Relaxed structures from a DFT study of Sb on Al's site in Ga3AlAs4 (P-43m)

They can include metastable forms and reference structures, such as a clean host or a free molecule. Learned potentials proposed many of the starting structures, and made any amorphous part.

A periodic cell (Al5As24Ga18Sb, charge +2), relaxed in r2SCAN:
48
Lattice="-5.6712 -5.6712 5.6712 -5.6712 5.6712 5.6712 -5.6712 0 -11.3425" pbc="T T T"
As -7.081 1.422 -7.074
Ga -8.459 -2.794 -5.718
Al -5.67 0 -5.656
Ga -8.466 2.811 -5.605
As -9.919 1.402 -4.252
As -9.83 -4.167 -4.165
As -7.088 -1.411 -4.246
Ga -2.888 -0.057 -2.881
Ga -11.381 -2.791 -2.792
Ga -8.498 -0.002 -2.827
Ga -11.275 2.813 -2.804
Ga -5.668 2.825 -2.825
As -15.499 -1.501 -1.511
As -7.084 -4.243 -1.418
As -9.91 -1.415 -1.413
As -4.289 -1.41 -1.421
As -12.737 1.42 -1.414
As -7.092 1.42 -1.42
As -9.923 4.263 -1.394
Ga -8.508 -2.846 -0.002
Al -11.318 0.002 0.003
Al -5.698 0.001 -0.004
Sb -0.003 0 -0.001
Ga -8.508 2.82 -0.002
As -9.931 -4.244 1.416
As -12.727 -1.411 1.419
As -7.106 -1.416 1.412
As -9.922 1.421 1.418
As -4.278 1.419 1.413
As -7.093 4.262 1.392
As -1.516 -1.501 1.51
Ga -5.634 -2.791 2.789
Ga -8.518 -0.002 2.825
Ga -11.346 2.825 2.821
Ga -5.739 2.813 2.8
Ga -14.128 -0.057 2.879
Ga -2.877 0.067 2.873
As -7.187 -4.165 4.162
As -9.93 -1.41 4.244
As -7.096 1.403 4.249
As -4.261 -1.409 4.258
Ga -8.55 2.813 5.601
Ga -8.559 -2.793 5.715
Al -11.347 0.001 5.655
Al -5.673 0.016 5.67
As -7.084 -1.41 7.082
As -9.932 1.423 7.072
Ga -8.467 0.066 8.468

A periodic cell (Al5As24Ga18Sb), relaxed in r2SCAN with forces of up to 0.11 eV/Å left:
48
Lattice="-5.6712 -5.6712 5.6712 -5.6712 5.6712 5.6712 -5.6712 0 -11.3425" pbc="T T T"
As -7.056 1.371 -7.099
Ga -8.471 -2.791 -5.663
Al -5.644 -0.007 -5.683
Ga -8.443 2.771 -5.653
As -7.065 -1.381 -4.252
As -9.926 1.415 -4.253
As -9.773 -4.075 -4.05
Ga -14.142 -0.005 -2.852
Ga -2.889 -0.008 -2.881
Ga -11.361 -2.775 -2.768
Ga -5.681 -2.832 -2.839
Ga -8.514 0.002 -2.838
Ga -11.328 2.802 -2.795
As -7.079 -4.224 -1.379
As -9.937 -1.357 -1.381
As -4.262 -1.427 -1.429
As -12.767 1.407 -1.385
As -7.088 1.417 -1.436
As -9.909 4.242 -1.407
Ga -8.515 -2.799 -0.001
Sb -16.956 0.02 -0.044
Al -11.345 0.026 0.045
Al -5.68 -0.01 -0.046
Ga -8.503 2.814 0
As -9.942 -4.23 1.381
As -12.759 -1.41 1.426
As -7.09 -1.38 1.401
As -9.926 1.427 1.439
As -4.266 1.382 1.368
As -7.103 4.258 1.408
Ga -11.344 -2.83 2.834
Ga -5.678 -2.801 2.8
Ga -8.512 -0.001 2.841
Ga -2.862 0.01 2.836
Ga -5.702 2.773 2.765
Ga -14.135 -0.005 2.89
As -7.278 -4.094 4.112
As -4.088 4.019 4.077
As -9.969 -1.37 4.254
As -4.262 -1.419 4.257
As -7.093 1.409 4.253
Ga -8.574 -2.775 5.685
Al -11.368 0.019 5.69
Al -5.662 0.01 5.661
Ga -8.555 2.79 5.652
As -7.065 -1.412 7.066
As -9.945 1.39 7.112
As -7.193 4.123 7.182

A periodic cell (Al5As24Ga18Sb, charge -2), relaxed in r2SCAN with forces of up to 0.12 eV/Å left:
48
Lattice="-5.6712 -5.6712 5.6712 -5.6712 5.6712 5.6712 -5.6712 0 -11.3425" pbc="T T T"
As -7.045 1.374 -7.164
Ga -8.509 -2.69 -5.735
Al -5.601 0.051 -5.7
Ga -8.454 2.764 -5.729
As -7.023 -1.309 -4.3
As -9.937 1.439 -4.26
As -9.34 -3.536 -3.665
Ga -8.527 -0.005 -2.853
Ga -2.821 0.075 -2.855
Ga -5.75 -2.819 -2.8
Ga -11.405 -2.699 -2.831
Ga -11.408 2.768 -2.777
As -4.271 -1.384 -1.451
As -9.971 -1.309 -1.351
As -12.831 1.378 -1.361
As -7.092 1.421 -1.427
As -9.954 4.172 -1.373
Ga -8.481 -2.813 -0.071
Al -5.666 0.015 -0.019
Ga -8.512 2.805 0.026
Al -11.364 0.052 0.083
Sb -16.368 -0.115 0.642
As -9.892 -4.201 1.379
As -12.73 -1.487 1.391
As -7.107 -1.376 1.382
As -4.244 1.432 1.363
As -7.103 4.262 1.406
As -9.953 1.454 1.479
Ga -14.402 -0.202 2.623
Ga -5.788 -2.855 2.822
Ga -11.321 -2.848 2.829
Ga -8.543 -0.011 2.83
Ga -2.86 -0.003 2.792
Ga -5.706 2.805 2.777
As -4.315 -1.378 4.191
As -12.81 1.333 4.217
As -7.115 1.415 4.232
As -4.2 4.128 4.172
As -7.046 -4.33 4.269
As -9.947 -1.405 4.262
Ga -8.482 -2.87 5.56
Ga -8.571 2.822 5.624
Al -11.361 0.029 5.674
Al -5.674 0.027 5.664
As -7.135 -1.378 7.031
As -9.965 1.428 7.094
As -7.162 4.139 7.138
Ga -8.54 -0.007 8.487

A periodic cell (Al5As24Ga18Sb, charge -2, atomic moments summing to 0.9 μB), relaxed in r2SCAN with forces of up to 0.20 eV/Å left:
48
Lattice="-5.6712 -5.6712 5.6712 -5.6712 5.6712 5.6712 -5.6712 0 -11.3425" pbc="T T T"
As -7.098 1.377 -7.154
Ga -8.538 2.794 -5.757
Ga -8.486 -2.759 -5.731
Al -5.606 0.076 -5.714
Sb -10.743 -5.338 -5.112
As -7.011 -1.303 -4.311
As -9.948 1.423 -4.268
As -9.242 -3.473 -3.557
Ga -8.528 -0.005 -2.858
Ga -2.834 0.006 -2.851
Ga -11.434 2.806 -2.858
Ga -5.694 2.836 -2.864
Ga -11.406 -2.76 -2.811
Ga -5.725 -2.807 -2.823
As -4.267 -1.43 -1.432
As -12.811 1.38 -1.412
As -7.104 1.413 -1.436
As -9.972 4.218 -1.446
As -9.974 -1.305 -1.339
Ga -8.489 -2.8 -0.043
Al -5.67 -0.008 -0.032
Ga -8.544 2.819 -0.022
Al -11.38 0.065 0.07
As -9.895 -4.204 1.39
As -12.796 -1.452 1.373
As -7.088 -1.402 1.398
As -4.243 1.377 1.364
As -7.121 4.209 1.399
As -9.956 1.451 1.456
Ga -5.745 -2.881 2.838
Ga -14.239 -0.059 2.782
Ga -2.836 -0.077 2.771
Ga -8.544 -0.023 2.819
Ga -5.683 2.762 2.775
As -9.946 -1.439 4.249
As -4.298 -1.418 4.218
As -7.129 1.389 4.221
As -4.32 4.177 4.207
As -7.056 -4.344 4.268
As -12.73 1.364 4.29
Ga -8.488 -2.895 5.597
Al -11.337 -0.035 5.71
Al -5.688 0.009 5.654
Ga -8.569 2.767 5.668
As -7.118 -1.418 7.041
As -7.122 4.188 7.013
As -9.958 1.367 7.12
Ga -8.55 -0.079 8.517

A periodic cell (Al5As24Ga18Sb, charge -4), relaxed in r2SCAN with forces of up to 0.11 eV/Å left:
48
Lattice="-5.6712 -5.6712 5.6712 -5.6712 5.6712 5.6712 -5.6712 0 -11.3425" pbc="T T T"
As -7.122 1.346 -7.162
Ga -8.536 2.778 -5.761
Ga -8.709 -2.959 -5.697
Al -5.613 0.045 -5.725
As -7.051 -1.355 -4.376
As -9.959 1.401 -4.282
As -9.369 -3.252 -3.356
Ga -8.534 -0.05 -2.893
Ga -2.788 -0.004 -2.863
Ga -11.443 2.815 -2.882
Ga -5.658 2.775 -2.899
Ga -5.731 -2.772 -2.83
Ga -11.515 -2.639 -2.719
As -7.103 1.388 -1.465
As -9.963 4.222 -1.471
As -4.249 -1.44 -1.432
As -12.814 1.398 -1.423
As -9.979 -1.224 -1.256
Ga -8.492 -2.825 -0.078
Al -5.671 -0.019 -0.056
Ga -8.552 2.805 -0.053
Al -11.433 0.094 0.11
Sb -16.017 0.472 0.569
As -9.869 -4.255 1.37
As -12.762 -1.506 1.389
As -7.103 -1.409 1.372
As -4.243 1.341 1.358
As -7.102 4.159 1.372
As -9.97 1.472 1.463
Ga -14.376 -0.067 2.597
Ga -2.815 -0.147 2.744
Ga -5.797 -2.897 2.832
Ga -8.558 -0.031 2.802
Ga -5.663 2.726 2.778
As -9.947 -1.477 4.229
As -4.319 -1.444 4.205
As -12.763 1.334 4.204
As -7.152 1.374 4.218
As -4.337 4.169 4.222
As -7.022 -4.394 4.283
Ga -8.483 -2.942 5.571
Al -5.697 -0.011 5.641
Al -11.364 -0.049 5.656
Ga -8.559 2.765 5.731
As -7.053 4.227 6.94
As -7.181 -1.392 7.028
As -10.012 1.35 7.103
Ga -8.587 -0.069 8.535

A periodic cell (Al5As24Ga18Sb, charge -3, atomic moments summing to 0.5 μB), relaxed in r2SCAN with forces of up to 0.14 eV/Å left:
48
Lattice="-5.6712 -5.6712 5.6712 -5.6712 5.6712 5.6712 -5.6712 0 -11.3425" pbc="T T T"
As -7.074 1.372 -7.196
Ga -8.509 2.781 -5.778
Ga -8.502 -2.666 -5.74
Al -5.591 0.071 -5.741
As -6.994 -1.273 -4.318
As -9.95 1.421 -4.279
As -9.283 -3.388 -3.613
Ga -8.541 -0.015 -2.866
Ga -2.819 0.023 -2.853
Ga -5.665 2.797 -2.863
Ga -5.749 -2.819 -2.816
Ga -11.41 -2.685 -2.833
Ga -11.448 2.78 -2.833
As -4.27 -1.438 -1.443
As -12.854 1.381 -1.386
As -7.103 1.399 -1.437
As -9.968 4.154 -1.401
As -9.983 -1.286 -1.322
Ga -8.485 -2.817 -0.069
Al -5.67 -0.019 -0.043
Ga -8.54 2.782 0.01
Al -11.404 0.058 0.084
Sb -16.268 0.193 0.744
As -4.243 1.375 1.338
As -9.881 -4.222 1.376
As -12.752 -1.512 1.377
As -7.103 -1.403 1.38
As -7.116 4.195 1.402
As -9.97 1.433 1.474
Ga -14.418 -0.197 2.602
Ga -2.827 -0.077 2.734
Ga -5.789 -2.893 2.828
Ga -8.552 -0.035 2.822
Ga -5.666 2.756 2.77
As -9.961 -1.44 4.247
As -4.317 -1.391 4.172
As -12.815 1.326 4.206
As -7.135 1.388 4.212
As -4.324 4.172 4.221
As -7.046 -4.37 4.278
Ga -8.492 -2.905 5.56
Al -5.695 0.008 5.648
Al -11.395 -0.021 5.668
Ga -8.584 2.758 5.668
As -7.16 -1.389 7.028
As -7.115 4.163 7.01
As -10.006 1.363 7.096
Ga -8.592 -0.063 8.518

A periodic cell (Al5As24Ga18Sb, charge -1, atomic moments summing to 0.5 μB), relaxed in r2SCAN with forces of up to 0.25 eV/Å left:
48
Lattice="-5.6712 -5.6712 5.6712 -5.6712 5.6712 5.6712 -5.6712 0 -11.3425" pbc="T T T"
As -7.074 1.388 -7.129
Ga -8.463 -2.729 -5.733
Al -5.61 0.056 -5.692
Ga -8.497 2.795 -5.714
As -7.028 -1.327 -4.296
As -9.942 1.436 -4.263
As -9.417 -3.663 -3.742
Ga -8.527 -0.006 -2.856
Ga -5.687 2.837 -2.855
Ga -5.72 -2.813 -2.829
Ga -11.403 -2.735 -2.792
Ga -2.822 0.036 -2.838
Ga -11.394 2.802 -2.821
As -4.275 -1.396 -1.447
As -9.961 -1.329 -1.358
As -12.792 1.39 -1.393
As -7.103 1.419 -1.433
As -9.953 4.236 -1.435
Ga -8.498 -2.803 -0.032
Al -5.674 0.008 -0.024
Ga -8.537 2.822 -0.018
Al -11.357 0.051 0.065
Sb -16.535 -0.109 0.467
As -9.897 -4.208 1.401
As -12.781 -1.432 1.393
As -7.094 -1.388 1.4
As -4.247 1.413 1.362
As -7.125 4.251 1.393
As -9.945 1.451 1.456
Ga -5.722 2.786 2.749
Ga -5.738 -2.846 2.835
Ga -14.174 -0.037 2.843
Ga -8.536 -0.009 2.828
Ga -2.88 -0.002 2.823
As -4.203 4.118 4.104
As -9.946 -1.418 4.249
As -4.299 -1.399 4.232
As -7.114 1.412 4.232
As -7.046 -4.311 4.277
As -12.726 1.398 4.298
Ga -8.49 -2.856 5.599
Ga -8.592 2.797 5.619
Al -11.331 -0.009 5.703
Al -5.68 0.022 5.663
As -7.105 -1.402 7.044
As -9.956 1.41 7.108
As -7.228 4.13 7.135
Ga -8.504 -0.007 8.472

A periodic cell (Al5As24Ga18Sb, charge +1, atomic moments summing to 0.6 μB), relaxed in r2SCAN:
48
Lattice="-5.6712 -5.6712 5.6712 -5.6712 5.6712 5.6712 -5.6712 0 -11.3425" pbc="T T T"
As -9.934 -1.403 -7.078
As -7.067 1.408 -7.088
Sb -11.33 -5.662 -5.663
Ga -8.454 -2.776 -5.694
Al -11.34 0.021 -5.67
Al -5.65 0.013 -5.669
Ga -8.456 2.804 -5.635
As -12.745 -1.404 -4.262
As -9.919 1.418 -4.253
As -7.066 -1.382 -4.25
As -9.786 -4.104 -4.111
Ga -14.139 0.041 -2.859
Ga -2.882 -0.024 -2.879
Ga -11.361 -2.775 -2.781
Ga -5.675 -2.831 -2.842
Ga -8.501 0.009 -2.833
Ga -11.299 2.808 -2.791
As -7.073 -4.23 -1.396
As -9.916 -1.379 -1.395
As -4.271 -1.408 -1.424
As -12.745 1.416 -1.392
As -7.088 1.428 -1.424
As -9.915 4.265 -1.403
Ga -8.502 -2.815 0.001
Al -11.328 0.014 0.029
Al -5.683 0.007 -0.021
Ga -8.508 2.827 -0.002
As -9.929 -4.226 1.402
As -12.742 -1.407 1.425
As -7.091 -1.388 1.408
As -9.921 1.431 1.43
As -4.265 1.411 1.394
As -7.098 4.263 1.402
Ga -11.339 -2.832 2.843
Ga -5.65 -2.787 2.796
Ga -8.511 0.006 2.835
Ga -5.716 2.804 2.787
Ga -14.126 -0.018 2.883
Ga -2.871 0.043 2.861
As -7.217 -4.127 4.135
As -4.13 4.118 4.127
As -9.943 -1.386 4.252
As -7.092 1.415 4.254
Ga -8.559 2.802 5.628
Ga -8.555 -2.78 5.698
Al -11.353 0.01 5.676
As -9.94 1.409 7.093
As -7.213 4.124 7.206

A periodic cell (Al5As24Ga18Sb), relaxed in r2SCAN with forces of up to 0.18 eV/Å left:
48
Lattice="-5.6712 -5.6712 5.6712 -5.6712 5.6712 5.6712 -5.6712 0 -11.3425" pbc="T T T"
As -7.111 1.386 -7.114
Ga -8.564 2.844 -5.756
Ga -8.441 -2.833 -5.729
Al -5.676 -0.007 -5.712
As -7.057 -1.428 -4.278
As -9.892 1.36 -4.296
As -4.25 1.39 -4.31
As -9.725 -4.165 -4.141
Ga -2.885 -0.108 -2.934
Ga -8.49 -0.033 -2.861
Ga -5.658 2.803 -2.876
Ga -11.323 -2.809 -2.792
Ga -11.277 2.71 -2.824
As -7.077 1.397 -1.461
As -4.267 -1.451 -1.428
As -9.911 -1.388 -1.391
As -12.759 1.354 -1.435
As -9.927 4.217 -1.437
Ga -8.499 -2.857 -0.039
Al -11.344 -0.006 0.022
Al -5.676 0 -0.026
Ga -8.499 2.795 -0.035
Sb -0.68 0.641 0.645
As -12.747 -1.483 1.371
As -7.085 -1.434 1.363
As -9.909 1.4 1.403
As -4.258 1.39 1.403
As -7.075 4.19 1.381
Ga -5.629 -2.84 2.743
Ga -14.107 -0.105 2.845
Ga -8.5 -0.036 2.799
Ga -11.332 2.807 2.806
Ga -2.91 -0.076 2.878
Ga -5.612 2.849 2.867
As -7.22 -4.17 4.016
As -9.972 -1.397 4.208
As -12.751 1.396 4.228
As -7.071 1.366 4.203
As -4.321 -1.477 4.295
As -4.397 4.332 4.375
Ga -8.569 -2.817 5.619
Ga -8.541 2.717 5.591
Al -11.37 -0.015 5.659
Al -5.722 -0.028 5.698
As -7.123 -1.451 7.096
As -9.918 1.345 7.073
As -7.213 4.004 7.201
Ga -8.577 -0.106 8.566

A periodic cell (Al5As24Ga18Sb), relaxed in r2SCAN with forces of up to 0.12 eV/Å left:
48
Lattice="-5.6712 -5.6712 5.6712 -5.6712 5.6712 5.6712 -5.6712 0 -11.3425" pbc="T T T"
As -7.097 1.36 -7.085
Al -5.656 0 -5.669
Ga -8.471 -2.801 -5.636
Ga -8.474 2.735 -5.611
As -12.707 -1.45 -4.303
As -4.277 1.428 -4.254
As -7.063 -1.377 -4.222
As -9.954 1.395 -4.221
As -9.802 -4.134 -4.012
Ga -2.923 -0.069 -2.874
Ga -14.116 -0.04 -2.883
Ga -11.396 2.881 -2.881
Ga -5.692 -2.837 -2.815
Ga -8.526 -0.002 -2.815
Ga -5.695 2.842 -2.832
Ga -11.394 -2.806 -2.745
As -7.092 -4.245 -1.366
As -4.272 -1.453 -1.394
As -9.94 -1.394 -1.372
As -12.769 1.425 -1.417
As -7.108 1.429 -1.421
As -9.941 4.22 -1.392
Sb -16.409 0.592 -0.592
Ga -8.522 -2.82 0.022
Al -11.349 0.036 0.015
Al -5.683 0.008 -0.041
Ga -8.517 2.825 0.019
As -12.766 -1.412 1.412
As -7.111 -1.364 1.388
As -9.943 1.429 1.445
As -4.27 1.37 1.41
As -7.089 4.248 1.423
Ga -5.704 -2.793 2.794
Ga -2.776 -0.067 2.757
Ga -8.54 -0.007 2.848
Ga -5.735 2.735 2.8
Ga -14.135 -0.063 2.932
As -7.317 -4.138 4.125
As -4.121 4.012 4.117
As -4.228 -1.427 4.229
As -9.977 -1.396 4.266
As -7.124 1.388 4.273
Al -5.634 -0.005 5.631
Ga -8.592 -2.802 5.712
Al -11.34 0.032 5.706
Ga -8.454 2.872 5.721
As -6.945 4.368 6.942
As -9.902 1.426 7.111

A periodic cell (Al5As24Ga18Sb, charge -1, atomic moments summing to 0.5 μB), relaxed in r2SCAN:
48
Lattice="-5.6712 -5.6712 5.6712 -5.6712 5.6712 5.6712 -5.6712 0 -11.3425" pbc="T T T"
As -7.03 1.393 -7.103
Ga -8.452 -2.712 -5.698
Al -11.336 0.012 -5.669
Al -5.602 0.022 -5.668
Ga -8.479 2.799 -5.7
Sb -10.772 5.143 -5.125
As -7.038 -1.347 -4.258
As -9.934 1.43 -4.251
As -9.747 -3.929 -4.065
Ga -5.675 -2.815 -2.837
Ga -11.369 -2.714 -2.771
Ga -8.515 0.013 -2.839
Ga -2.769 0.08 -2.797
Ga -11.387 2.795 -2.793
As -4.248 -1.393 -1.46
As -7.046 -4.236 -1.382
As -9.92 -1.349 -1.357
As -12.789 1.386 -1.358
As -7.083 1.418 -1.418
As -9.931 4.255 -1.434
Ga -8.487 -2.811 0.005
Al -5.663 -0.023 -0.023
Ga -8.525 2.836 -0.02
Al -11.354 0.014 0.064
As -4.247 1.404 1.345
As -9.889 -4.222 1.426
As -12.782 -1.417 1.428
As -7.08 -1.399 1.423
As -9.933 1.439 1.432
As -7.129 4.265 1.394
As -1.645 -1.598 1.54
Ga -5.731 2.77 2.712
Ga -11.341 -2.826 2.833
Ga -8.518 0 2.825
Ga -2.876 0.047 2.844
Ga -5.731 -2.864 2.873
Ga -14.161 0.046 2.858
As -4.128 4.049 3.992
As -9.918 -1.413 4.248
As -4.273 -1.388 4.242
As -7.096 1.414 4.238
As -6.964 -4.344 4.359
Ga -8.455 -2.868 5.595
Ga -8.599 2.783 5.609
Al -11.336 -0.022 5.683
As -7.092 -1.393 7.063
As -9.969 1.411 7.09
Ga -8.495 0.032 8.458

A periodic cell (Al5As24Ga18Sb, charge -1, atomic moments summing to 0.4 μB), relaxed in r2SCAN with forces of up to 0.13 eV/Å left:
48
Lattice="-5.6712 -5.6712 5.6712 -5.6712 5.6712 5.6712 -5.6712 0 -11.3425" pbc="T T T"
As -7.112 1.437 -7.127
Ga -8.434 -2.702 -5.698
Al -5.642 0.096 -5.702
Ga -8.549 2.853 -5.721
Sb -11.415 -5.287 -5.293
As -7.031 -1.288 -4.272
As -9.951 1.449 -4.266
As -9.53 -3.796 -3.879
Ga -2.89 -0.005 -2.889
Ga -5.706 -2.783 -2.843
Ga -11.373 -2.725 -2.771
Ga -8.532 0.036 -2.849
Ga -11.391 2.799 -2.812
As -7.054 -4.216 -1.359
As -4.281 -1.399 -1.423
As -9.954 -1.3 -1.355
As -12.795 1.415 -1.378
As -7.116 1.457 -1.436
As -9.96 4.285 -1.446
Ga -8.508 -2.76 -0.016
Al -5.689 0.04 -0.043
Ga -8.551 2.862 -0.021
Al -11.371 0.059 0.069
As -9.931 -4.173 1.387
As -12.803 -1.402 1.405
As -7.098 -1.341 1.39
As -4.252 1.406 1.365
As -9.951 1.469 1.441
As -7.122 4.239 1.409
Ga -11.375 -2.791 2.828
Ga -5.69 -2.779 2.789
Ga -8.534 0.027 2.829
Ga -2.881 -0.013 2.825
Ga -5.66 2.815 2.793
Ga -14.122 0.026 2.896
As -7.204 -4.142 4.103
As -7.113 1.435 4.228
As -9.966 -1.367 4.251
As -4.307 -1.386 4.273
As -4.35 4.243 4.255
Ga -8.538 -2.801 5.649
Ga -8.605 2.758 5.646
Al -11.37 0.001 5.713
Al -5.72 0.039 5.683
As -7.126 -1.385 7.094
As -9.978 1.381 7.127
As -7.275 4.059 7.172
Ga -8.56 -0.019 8.558

A periodic cell (Al5As24Ga18Sb), relaxed in r2SCAN with forces of up to 0.19 eV/Å left:
48
Lattice="-5.6712 -5.6712 5.6712 -5.6712 5.6712 5.6712 -5.6712 0 -11.3425" pbc="T T T"
As -7.03 1.381 -7.103
Ga -8.465 -2.735 -5.729
Al -11.335 0.012 -5.67
Al -5.61 0.004 -5.656
Ga -8.451 2.789 -5.706
Sb -10.666 5.015 -5.012
As -7.068 -1.375 -4.264
As -9.931 1.428 -4.257
As -9.804 -4.021 -4.136
Ga -5.671 -2.811 -2.843
Ga -11.397 -2.736 -2.796
Ga -8.509 0.017 -2.84
Ga -2.78 0.089 -2.793
Ga -11.388 2.788 -2.783
As -4.26 -1.376 -1.459
As -7.031 -4.222 -1.372
As -9.921 -1.381 -1.397
As -12.781 1.375 -1.366
As -7.085 1.417 -1.414
As -9.925 4.261 -1.432
Ga -8.495 -2.812 0.007
Al -11.336 -0.003 0.044
Al -5.676 -0.018 -0.002
Ga -8.514 2.844 -0.02
As -9.902 -4.22 1.428
As -12.765 -1.413 1.425
As -7.096 -1.404 1.431
As -9.932 1.447 1.417
As -4.263 1.435 1.365
As -7.132 4.284 1.397
As -1.619 -1.533 1.512
Ga -5.753 2.8 2.739
Ga -11.343 -2.829 2.84
Ga -8.525 0.013 2.823
Ga -2.897 0.069 2.849
Ga -5.743 -2.867 2.877
Ga -14.118 0.055 2.889
As -9.915 -1.416 4.242
As -4.279 -1.393 4.232
As -7.096 1.417 4.243
As -6.964 -4.354 4.368
Ga -8.459 -2.87 5.592
Ga -8.589 2.809 5.588
Al -11.319 -0.021 5.683
As -7.105 -1.393 7.056
As -9.956 1.442 7.082
Ga -8.488 0.06 8.441
As -9.823 -1.546 9.707

A periodic cell (Al5As24Ga18Sb, charge -1, atomic moments summing to 0.5 μB), relaxed in r2SCAN with forces of up to 0.24 eV/Å left:
48
Lattice="-5.6712 -5.6712 5.6712 -5.6712 5.6712 5.6712 -5.6712 0 -11.3425" pbc="T T T"
As -7.082 1.384 -7.135
Ga -8.463 -2.731 -5.737
Al -5.619 0.048 -5.701
Ga -8.509 2.791 -5.721
As -7.037 -1.333 -4.299
As -9.952 1.428 -4.271
As -9.471 -3.707 -3.793
Ga -8.537 -0.012 -2.861
Ga -5.695 2.829 -2.862
Ga -5.718 -2.819 -2.845
Ga -11.409 -2.735 -2.791
Ga -2.826 0.033 -2.842
Ga -11.4 2.8 -2.832
As -4.28 -1.405 -1.459
As -9.967 -1.338 -1.362
As -12.8 1.386 -1.403
As -7.111 1.41 -1.441
As -9.956 4.236 -1.447
Ga -8.506 -2.81 -0.035
Al -5.681 -0.004 -0.037
Ga -8.546 2.816 -0.029
Al -11.371 0.042 0.056
Sb -16.545 -0.147 0.455
As -4.258 1.402 1.349
As -9.906 -4.217 1.393
As -12.793 -1.436 1.391
As -7.101 -1.395 1.392
As -9.951 1.439 1.443
As -7.138 4.245 1.382
Ga -5.733 2.775 2.731
Ga -5.744 -2.853 2.828
Ga -8.541 -0.017 2.821
Ga -2.891 -0.008 2.818
Ga -14.162 -0.025 2.854
As -4.208 4.098 4.08
As -9.952 -1.425 4.241
As -4.305 -1.407 4.228
As -7.123 1.406 4.225
As -7.048 -4.318 4.274
As -12.725 1.403 4.293
Ga -8.497 -2.865 5.594
Ga -8.608 2.784 5.613
Al -11.339 -0.02 5.695
Al -5.688 0.014 5.654
As -7.11 -1.409 7.036
As -9.966 1.396 7.102
As -7.252 4.115 7.134
Ga -8.512 -0.018 8.465

A periodic cell (Al11As48Ga36Sb, charge +2), relaxed in r2SCAN:
96
Lattice="5.6712 11.3425 5.6712 5.6712 5.6712 -11.3425 -5.6712 11.3425 -5.6712" pbc="T T T"
Ga 0.059 14.135 -14.133
As 1.42 15.594 -12.733
Ga 2.79 8.552 -11.284
Al 0.004 11.348 -11.338
Ga -2.822 14.193 -11.345
Ga 2.85 14.169 -11.324
Al 0.009 17.02 -11.321
Ga 2.833 19.842 -11.334
As 4.252 9.951 -9.922
As 1.418 12.757 -9.924
As -1.409 15.598 -9.925
As 4.258 15.603 -9.926
As 1.423 18.434 -9.915
As 4.251 21.264 -9.924
Ga 2.792 5.726 -8.459
Ga -0.002 8.522 -8.494
Ga 5.614 8.552 -8.459
Ga -2.788 11.397 -8.55
Ga 2.826 11.355 -8.489
Ga 0.018 14.191 -8.513
Ga 5.651 14.164 -8.516
Ga 2.837 17.009 -8.505
Ga 5.661 19.844 -8.504
Ga 2.837 22.676 -8.508
As 4.253 7.089 -7.062
As 1.418 9.927 -7.08
As 7.096 9.927 -7.081
As -1.39 12.761 -7.089
As 4.254 12.758 -7.08
As 1.418 15.603 -7.083
As 7.06 15.595 -7.091
As 4.249 18.431 -7.09
As 1.416 21.265 -7.094
As 7.081 21.27 -7.093
As 4.247 24.098 -7.086
Al 0.004 5.677 -5.667
Ga 2.83 8.519 -5.653
Al 0.022 11.349 -5.662
Al 5.668 11.343 -5.671
Ga 8.455 14.13 -5.731
Ga -2.789 14.222 -5.729
Ga 2.832 14.179 -5.676
Al 0.001 17.014 -5.675
Al 5.648 17.012 -5.672
Ga 2.832 19.851 -5.681
Ga -2.79 8.465 -5.614
As 1.418 7.086 -4.253
As -1.39 9.923 -4.251
As 4.259 9.932 -4.254
As 4.248 15.594 -4.255
As 1.428 18.426 -4.258
As 7.063 18.429 -4.253
As 4.256 21.262 -4.262
As 1.427 12.763 -4.248
As 7.084 12.755 -4.244
As -4.16 12.853 -4.158
As 9.832 15.504 -4.166
As -1.41 15.598 -4.248
Ga 0.059 2.881 -2.881
Ga -0.061 19.8 -2.889
Ga -2.823 5.666 -2.822
Ga 2.853 5.684 -2.846
Ga 0.019 8.498 -2.821
Ga 5.667 8.508 -2.84
Ga -2.785 11.281 -2.786
Ga 2.838 11.338 -2.835
Ga 0.009 14.171 -2.838
Ga 5.661 14.18 -2.84
Ga 2.835 17.004 -2.834
As 1.503 21.175 -1.512
As 1.421 4.28 -1.419
As -1.414 7.09 -1.414
As 4.262 7.087 -1.417
As 1.418 9.931 -1.413
As -1.412 12.767 -1.412
As 4.252 12.76 -1.422
As 1.419 15.592 -1.419
As 7.08 15.591 -1.415
As -1.419 18.407 -1.418
As 4.256 18.427 -1.423
Sb 0.002 0.005 0.002
Al 0.003 5.687 0.003
Ga 2.827 8.493 -0.019
Al 0.002 11.339 0.002
Al 5.671 11.342 -0.024
Ga 2.839 14.173 -0.01
Al -0.001 16.99 -0.002
As 1.418 7.092 1.418
As 4.252 9.924 1.389
As 1.415 12.768 1.415
As 7.089 12.757 1.392
As 4.249 15.599 1.411
As 1.416 18.407 1.416
Ga 2.823 5.663 2.822
Ga 2.789 11.281 2.789
As 4.162 12.851 4.162
